| Compound | Case | Functional | Remark | ¹¹⁵In C_Q [MHz] |
|---|---|---|---|---|
| amorphous InGaZnO4 of low density (4.75 g/cm³) | In atom (bonded to 5 O; 2.81 Å from the defect) at interstitial H (charge -1; as a hydroxyl; nearest metals Zn at 2.4 Å, Zn at 2.4 Å, Zn at 2.5 Å, Zn at 2.5 Å and Ga at 2.6 Å) | HSE06 on r²SCAN geometries | such values missed their lab check, which had only other elements; a learned potential made the glass; it may ionize in a larger cell; metals trap two of the electrons, and in HSE06 such forms are almost never as stable as charge +1; the sign means little, as η is near 1 | -143 |